Formula  Space group  System  Functional  Result
TiGeO4  No. 65  -1.6% equibiaxial strain in (001)  DFT-PBE  first-shell Ti bond distance (max.) 1.975 Å; out-of-plane strain ε⊥ for the (001) orientation 1.003 %
BaCa2Ti3O9  No. 65  +1% equibiaxial strain in (100)  DFT-PBEsol  first-shell Ti bond distance (max.) 1.967 Å; out-of-plane strain ε⊥ for the (100) orientation -0.671 %
TiSn2Se6  No. 12  -0.5% uniaxial strain parallel to [010]  PBE+D3(BJ)  first-shell Ti bond distance (max.) 2.587 Å; average Poisson strain 0.170 %
Ti3Te4  No. 12  -0.5% equibiaxial strain in (001)  DFT-PBE  first-shell Ti bond distance (max.) 3.425 Å; out-of-plane strain ε⊥ for the (001) orientation 0.272 %